Nb15MoO40F (space group C2) | HSE06 | calculated band gap 3.30 eV
open-framework silicon (Si24) | GW (G0W0@r²SCAN) | calculated band gap 1.16 eV; vs measured: band gap = 1.3 eV (Si24, orthorhombic, direct, approximate value)
BaLaCuTe3 (space group Cmcm) | HSE06 | calculated band gap 1.36 eV
CaCeInCl₆ (space group P3̄1c) | HSE06 | calculated band gap 4.39 eV
Sb7O5F11 (space group C2) | HSE06 | calculated band gap 5.06 eV
Rb₂InBiH (space group P2₁/m) | HSE06 | calculated band gap 0.00 eV
SrNpTiO₆ (space group P3̄1c) | r2SCAN | calculated band gap 1.93 eV
CsLaGeI₆ (space group P312) | HSE06 | calculated band gap 3.58 eV
RbSbO₂ (space group C2/c) | HSE06 | calculated band gap 3.22 eV
Hf₄Cr₄Si₇ (space group I4/mmm) | r2SCAN | calculated band gap 0.00 eV
Hf₂TiFe₂Pd₂As₄ (space group Pm) | HSE06 | calculated band gap 0.00 eV
A-site-ordered perovskite Cu₃Mn₄ThO₁₂ | HSE06 | calculated band gap 0.00 eV
Ni(H₂PO₄)₂·2H₂O (space group P2₁/c) | HSE06 | calculated band gap 6.05 eV
Rb₂CmTe₃O₁₂ (space group C2/m) | HSE06 | calculated band gap 1.67 eV
KNa₂PS₄ (space group I4̄2m) | HSE06 | calculated band gap 3.70 eV
La4CoCl5 (space group C2/m) | HSE06 | calculated band gap 0.49 eV